DFT results

r2SCAN ΔSCF on r2SCAN+rVV10 geometries run on clean Ru(0001), surface Ru atom (bonded to 9 Ru, and to F of the adsorbate; level with the adsorbate-free surface's top heavy atom; one of 2 alike) beside intact adsorbed hexafluorobutadiene, coverage 0.99 per nm² (remark: its lab check passed, but had no case like this) finished: Ru 3d5/2 XPS peak position on a Fermi-referenced binding-energy scale calibrated with one measured line = 279.68 eV, Ru 3d5/2 binding energy shift relative to the substrate peak = -0.31 eV, Ru 3d5/2 XPS shift due to initial-state effects, measured from the substrate's own peak = -0.24 eV, ΔBE_final(Ru 3d5/2) vs. substrate peak = -0.07 eV